First-principles data

PBEsol gives Sc2AsTe [P63/mmc] a theoretical band gap of 0.00 eV.
rev-vdW-DF2 predicts that Pd6AuSb2 [C2/m] has a density of states within about 0.2 eV of the Fermi level of 0.463 states/eV per atom.
MGGAC gives Ta2Se8ICl [P1] a density of states within about 0.4 eV of the Fermi level of 0.370 states/eV per atom.
r2SCAN+SOC predicts that a neutral Au vacancy (V_Au) in Ti4AuC2Sb [P-6m2] (32-atom cell) has a density of states within about 0.4 eV of the Fermi level of 0.623 states/eV per atom.